DFT results

Within DFT-r2SCAN, Er4S3 in R-3m is found to have a density of 8.21 g/cm³, an energy above competing phases of 19 meV/atom and a states at Fermi level of 0.35 per eV per atom.
When Bi2TeSe2 (R-3m) is measured, the density is 7.94 g/cm³ (tetradymite structure, from X-ray cell). skippenite (Bi2TeSe2) in R-3m was studied in r²SCAN+D4, where its density equals 7.48 g/cm³ and its energy above competing phases equals 41 meV/atom.
Ca10AlTi8NbSi10O50 in P-1 was studied in r²SCAN+U, where its density equals 3.58 g/cm³ and its energy above competing phases equals 2 meV/atom.
Within r²SCAN+rVV10, PtSbSe in P213 is found to have a density of 10.21 g/cm³, an energy above competing phases of 14 meV/atom, a cohesive energy of 4.35 eV/atom and a states at Fermi level of 0.42 per eV per atom.
KPd2Se3 in P-3m1 was studied in DFT-r2SCAN, where its density equals 5.24 g/cm³, its energy above competing phases equals 5 meV/atom and its cohesive energy equals 3.47 eV/atom.
AgCu2PS4 in Pmn21 was studied in DFT-r2SCAN, where its density equals 4.45 g/cm³, its energy above competing phases equals -2 meV/atom and its cohesive energy equals 3.56 eV/atom.
Within r²SCAN+rVV10, Ag2CdZn3Ga2S8 in P1 is found to have a density of 4.56 g/cm³, an energy above competing phases of 8 meV/atom and a cohesive energy of 3.48 eV/atom.
Within DFT-r2SCAN, BaCuF4 in I4/mcm is found to have a density of 4.69 g/cm³, an energy above competing phases of 20 meV/atom and a cohesive energy of 4.59 eV/atom.
Within DFT-r2SCAN, Ca2MgWO6 in P21/c is found to have a density of 5.52 g/cm³, an energy above competing phases of -22 meV/atom and a cohesive energy of 6.10 eV/atom.
Within r²SCAN+rVV10, Sn7TeI12 in R-3 is found to have a density of 5.07 g/cm³, an energy above competing phases of 19 meV/atom and a cohesive energy of 2.69 eV/atom.
Gd2GeB2O8 in P21/c was studied in DFT-r2SCAN, where its density equals 6.38 g/cm³, its energy above competing phases equals 107 meV/atom and its cohesive energy equals 6.48 eV/atom.
PdRh2Te6 in C2/m was studied in r²SCAN+rVV10, where its density equals 8.15 g/cm³, its energy above competing phases equals 29 meV/atom, its cohesive energy equals 3.86 eV/atom and its states at Fermi level equals 0.37 per eV per atom.
SrPb2O3 in Pnma was studied in DFT-r2SCAN, where its density equals 7.24 g/cm³, its energy above competing phases equals 52 meV/atom and its cohesive energy equals 4.41 eV/atom.
Within DFT-r2SCAN, La2Au5Sn3 in C2/c is found to have a density of 11.26 g/cm³, an energy above competing phases of 20 meV/atom, a cohesive energy of 4.12 eV/atom and a states at Fermi level of 0.45 per eV per atom.
Zr3V3C in Fd-3m was studied in DFT-r2SCAN, where its density equals 6.26 g/cm³, its energy above competing phases equals 87 meV/atom, its cohesive energy equals 5.76 eV/atom and its states at Fermi level equals 0.82 per eV per atom.
Within DFT-r2SCAN, NbNi4 in Imma is found to have a density of 9.24 g/cm³, an energy above competing phases of 58 meV/atom, a cohesive energy of 5.18 eV/atom and a states at Fermi level of 0.39 per eV per atom.
Within r²SCAN+rVV10, Hf5AgSn3 in P63/mcm is found to have a density of 12.05 g/cm³, an energy above competing phases of 25 meV/atom, a cohesive energy of 5.62 eV/atom and a states at Fermi level of 0.61 per eV per atom.
I-Cu2MoS4 was studied in r²SCAN+rVV10, where its density equals 4.02 g/cm³, its energy above competing phases equals 69 meV/atom and its cohesive energy equals 4.32 eV/atom.
Within DFT-r2SCAN, Sc6AsS4 in Cmcm is found to have a density of 3.85 g/cm³, an energy above competing phases of 13 meV/atom, a cohesive energy of 5.37 eV/atom and a states at Fermi level of 0.63 per eV per atom.
La2AsI2 in P-3m1 was studied in vdW-DF3-opt2, where its density equals 5.64 g/cm³, its energy above competing phases equals -32 meV/atom and its states at Fermi level equals 0.38 per eV per atom.
Within DFT-r2SCAN, Ca16CoSi7O32 in P1 is found to have a density of 3.38 g/cm³, an energy above competing phases of 20 meV/atom and a cohesive energy of 6.07 eV/atom.
Within DFT-r2SCAN, Nb4ZnGaC2 in P-6m2 is found to have a density of 7.58 g/cm³, an energy above competing phases of 45 meV/atom, a cohesive energy of 6.16 eV/atom and a states at Fermi level of 0.37 per eV per atom.
BePd3P16F48 in F-43m was studied in DFT-r2SCAN, where its density equals 2.55 g/cm³, its energy above competing phases equals 115 meV/atom, its cohesive energy equals 4.03 eV/atom and its states at Fermi level equals 0.22 per eV per atom.
NiCrTe2 in P21/c was studied in r²SCAN+rVV10, where its density equals 6.85 g/cm³, its energy above competing phases equals 74 meV/atom, its cohesive energy equals 3.68 eV/atom and its states at Fermi level equals 0.28 per eV per atom.